{"compound": "Pt2SnZrSe8", "space_group": "P1, triclinic", "method": "PET-OMat-S (machine-learned potential)", "remark": "doubtful: it includes the strain energy of another functional's geometry", "total-energy difference E − E(ordered P2/m) [meV/atom]": -14.56}
{"compound": "ordered PbS0.25Se0.5Te0.25", "space_group": "Cmmm, orthorhombic", "method": "WC", "remark": "doubtful: it includes the strain energy of another functional's geometry", "total-energy difference E − E(ordered P2/m) [meV/atom]": -16.58}
{"compound": "PtLa4SeS2", "space_group": "Cmmm, orthorhombic", "method": "PET-MAD-S 1.6 (machine-learned potential)", "total-energy difference E − E(ordered P2/m) [meV/atom]": -7.435}
{"compound": "ordered La2GeS0.5Se0.5", "space_group": "Imma, orthorhombic", "system": "ordered Imma structure with 62% unlike-atom pairs", "method": "HSE06", "remark": "doubtful: it includes the strain energy of another functional's geometry", "total-energy difference E − E(ordered P2/m) [meV/atom]": -8.451}
{"compound": "W2ZrNbC4", "space_group": "Imma, orthorhombic", "system": "ordered Imma structure with 62% unlike-atom pairs", "method": "SCAN+rVV10", "remark": "doubtful: it includes the strain energy of another functional's geometry", "total-energy difference E − E(ordered P2/m) [meV/atom]": 61.05}
{"compound": "Sc3AlN4", "space_group": "R-3m", "method": "LDA", "remark": "doubtful: it includes the strain energy of another functional's geometry", "total-energy difference E − E(ordered P2/m) [meV/atom]": -38.23}
{"compound": "ordered Sc0.625Ga0.375N", "space_group": "Cmm2, orthorhombic", "method": "RPA@r²SCAN", "total-energy difference E − E(ordered P2/m) [meV/atom]": -5.170}
{"compound": "RuCo3Ni2Si4", "space_group": "C2/m, monoclinic", "method": "WC", "remark": "doubtful: it includes the strain energy of another functional's geometry", "total-energy difference E − E(ordered P2/m) [meV/atom]": -11.76}
{"compound": "TaZrMg2N4", "space_group": "Imma, orthorhombic", "system": "ordered Imma structure with 46% unlike-atom pairs", "method": "r²SCAN+SOC", "remark": "doubtful: it includes the strain energy of another functional's geometry", "total-energy difference E − E(ordered P2/m) [meV/atom]": -5.673}
{"compound": "Y4AsSb2Se", "space_group": "Cmmm, orthorhombic", "method": "HSE06", "remark": "doubtful: it includes the strain energy of another functional's geometry", "total-energy difference E − E(ordered P2/m) [meV/atom]": 14.42}
{"compound": "PtTiO4", "space_group": "Imm2, orthorhombic", "method": "r2SCAN", "remark": "doubtful: it includes the strain energy of another functional's geometry", "total-energy difference E − E(ordered P2/m) [meV/atom]": 7.585}
{"compound": "ordered GaSe0.5S0.5", "space_group": "R3m, rhombohedral", "system": "ordered R3m structure with 33% unlike-atom pairs", "method": "r²SCAN+D3(BJ)", "total-energy difference E − E(ordered P2/m) [meV/atom]": 6.319}
{"compound": "PtCoSe4", "space_group": "P1, triclinic", "method": "PET-OMat-S (machine-learned potential)", "remark": "doubtful: it includes the strain energy of another functional's geometry", "total-energy difference E − E(ordered P2/m) [meV/atom]": 0.614}
{"compound": "SbTeSe4", "space_group": "C2/m", "method": "RPA@r²SCAN", "total-energy difference E − E(ordered P2/m) [meV/atom]": 1.644}
{"compound": "ordered Hf0.5Ti0.5Te2", "space_group": "C2/m, monoclinic", "method": "PET-OMat-S (machine-learned potential)", "remark": "doubtful: it includes the strain energy of another functional's geometry", "total-energy difference E − E(ordered P2/m) [meV/atom]": -1.083}
{"compound": "PbCdLi2O4", "space_group": "Imma, orthorhombic", "system": "ordered Imma structure with 46% unlike-atom pairs", "method": "MS0", "remark": "doubtful: it includes the strain energy of another functional's geometry", "total-energy difference E − E(ordered P2/m) [meV/atom]": 8.678}